Simulation summary

compound & space group & case & theory & E_surf [J/m2] \\
\hline
B20 NiSi(001) surface & - & 9.0 Å thick film & PET-MAD-S 1.6 (machine-learned potential) & 0.95 \\
As2B6N3P(10-10) surface & P31m, No. 157 & 8.9 Å thick film & PBE & -1.03 \\